Task: estimate the DFT-PBEsol result for LaNiO4 (P-1) (uniaxial strain ε = -1% along [001]).
Answer: cell length a 3.922 Å, unit-cell edge length b 3.944 Å, c-axis length 5.767 Å, ρ 5.685 g/cc, nearest-neighbor distance averaged over all atoms 1.775 Å and shortest La–neighbor distance in the first coordination shell 2.416 Å

Task: estimate the DFT-PBEsol result for CdPb3Sn2Se6 (Pm) (under 3 GPa pressure).
Answer: cell length a 5.921 Å, unit-cell edge length b 4.143 Å, c-axis length 12.44 Å, ρ 7.864 g/cc, nearest-neighbor distance averaged over all atoms 2.888 Å and average Se-site bond length (6 nearest neighbors) 2.942 Å